Computed values

| formula | symmetry | functional | remark | conduction-band effective mass [m₀] |
|---|---|---|---|---|
| triclinic NaAlP2Se4S2 | P1 | r2SCAN+D3(BJ)-ATM | - | 0.42 |
| monoclinic Ca3Tl3Se2SCl3 | Cm | rVV10 | doubtful | 1.23 |
| rhombohedral Pb7Se5Te2 | R-3m | DFT (PBEsol) | doubtful | 0.13 |
| tetragonal Sr3Sc2O5Se | P4/mmm | DFT-LDA | doubtful | 0.45 |
| monoclinic K2YBiS4 | P2/m | r2SCAN meta-GGA | - | 0.43 |
| InAl2As2Sb | P3m1 | PBEsol+D3(BJ) | - | 0.06 |
| Ga2Al2Sb3As | Pmm2 | MN15-L | - | 0.15 |
| orthorhombic InGa2Al3Sb6 | Pmm2 | SCAN | - | 0.04 |
| monoclinic KLu2NbO6 | C2/m | r2SCAN meta-GGA | doubtful | 3.01 |
| hexagonal Cd2SrBr6 | P-62m | DFT (PBEsol) | - | 0.16 |
| rhombohedral CaPdSb2O6 | R3 | DFT (PBEsol) | - | 0.99 |
| tetragonal K4SSe | P4/mmm | r2SCAN meta-GGA | - | 0.36 |